Task: estimate the DFT-PBEsol result for NiPtV (space group C2/c, monoclinic).
Answer: volume 12.7 Å³ per atom

Q: What does PBE+SOC give for CPbSc3 (space group P4/mmm, tetragonal) (under -1.5% of biaxial strain in the (001) plane (on the ordered crystal's own axes))?
A: The density of states within about 0.4 eV of the Fermi level is 0.468 states/eV per atom.

Q: What does DFT (LDA) give for As10Ga15Ge2Sb3 (space group Cm, monoclinic) (close pair) (remark: doubtful)?
A: The interaction energy of the pair (negative for attraction) is 0.124 eV.

Task: estimate the MACE-MPA-0 (machine-learned potential) result for the neutral point defect Va_{Zn} in defect chalcopyrite In2Se4Zn (under -1% of biaxial strain in the (001) plane, 35-atom cell, from the pure elements).
Answer: formation energy 2.71 eV

Q: What does DFT-r2SCAN give for an ultrathin sheet of Cd3MgO8Sn4 (remark: doubtful: it includes the strain energy of another functional's geometry)?
A: The formation energy is -1.22 eV per atom.

Task: estimate the RPBE result for O8Si2TiZr (space group P3, trigonal).
Answer: energy of mixing from ZrSiO4 and TiSiO4 in the P321 structure -5.003 meV/atom

Q: What does DFT-PBEsol give for O6Si2Ti (space group C2, monoclinic)?
A: The formation energy is -2.93 eV per atom.

In the lab, undoped Ag3AsS3 (R3c) shows a band gap of 2.0 eV (approximate).
Q: What does DFT-PBE give for the point defect P_{As} in Ag3AsS3 (space group R3c, rhombohedral) (1 in 4)?
A: The computed widest gap near the Fermi level is 0.924 eV and the computed gap between filled and empty levels is 0.924 eV.